First-principles data

Task: estimate the DFT (PBEsol) result for SrAg3Al2 (P6/mmm) (+3% uniaxial strain along [0001], other dimensions held).
Answer: density of states within about 0.2 eV of the Fermi level 0.461 states/eV per atom and uniaxial stress, positive in tension 3.906 GPa

Task: estimate the PET-OMat-S (machine-learned potential) result for PdAuCu2In8 (No. 139) (remark: without LO-TO splitting).
Answer: highest zone-center phonon 160 cm⁻¹

Task: estimate the HSE06 hybrid DFT result for SrPt2GaAl (No. 119).
Answer: calculated band gap 0.00 eV

Task: estimate the HSE06+BSE result for SrO (strontium oxide) (No. 194).
Answer: median energy of the optical transitions 7.856 eV

Q: What does r2SCAN meta-GGA give for TaRe2S4Se2 (P3m1)?
A: The density of states within about 0.2 eV of the Fermi level is 0.661 states/eV per atom.

Q: What does PET-MAD-S 1.6 (machine-learned potential) give for Rh4Zn3Sn (No. 139)?
A: The lowest optical phonon at the zone centre (negative if imaginary) is 110.6 cm⁻¹.

Q: What does DFT (PBEsol) give for LaCrC2 (No. 38) (at 2 GPa)?
A: The volume is 13.9 Å³ per atom.

Task: estimate the DFT (PBEsol) result for Cd4S2SeTe (No. 156).
Answer: shear modulus (Hill average) 14.45 GPa, Young's modulus (Hill average) 39.68 GPa, elastic constant C11 71.99 GPa, elastic constant C12 44.25 GPa, elastic constant C13 38.29 GPa and elastic constant C33 83.38 GPa